DFT results

formula	case	theory	remark	mean energy of the second-lowest minority-spin V d level in the conduction band relative to the VBM [eV]	lower band edge of the second-lowest V d minority-spin level in the CB above the VB edge [eV]	E_top − E_VBM of the second-lowest minority-spin V d-derived level in the conduction band [eV]	occupation of the second-lowest minority-spin V d level in the CB [%]	V projection of the second-lowest V d level in the minority-spin conduction band [%]
crystalline InGaZnO₄ (R3m) at a substitutional V doping level of 1.4×10²¹/cm³ (Ga-site fraction 11.1%)	gallium and zinc occupying different crystal layers, neutral dopant superlattice, r2SCAN cell parameters of the undoped host, site symmetry m (C_s), SOC excluded	TASK on r²SCAN geometries	not checked against measurements; another form is close in energy, and other methods may prefer it	5.92	5.80	6.07	0.0	62